Simulation summary

- low-density amorphous InGaZnO₄ (5.53 g/cm³), O atom (neighbours Ga at 1.81 Å (which has 4 O), Zn at 1.97 Å (4 O), In at 2.15 Å (5 O); 2.81 Å from the defect) at an O vacancy (charge +1; the missing O was bonded to 2 In and 1 Ga; nearest metals Ga at 1.3 Å, In at 1.9 Å, In at 2.7 Å, Ga at 3.3 Å and Zn at 3.6 Å): HSE06 on r2SCAN geometries (remark: not checked against measurements; a learned potential made the glass; this form is never the stable one in HSE06) ¹⁷O Fermi contact term -26.8 MHz, oxygen-17 principal hyperfine parameter A of smallest magnitude -16.5 MHz, intermediate-magnitude principal value of the ¹⁷O hyperfine tensor -16.5 MHz, largest-magnitude principal value of the ¹⁷O hyperfine tensor -47.4 MHz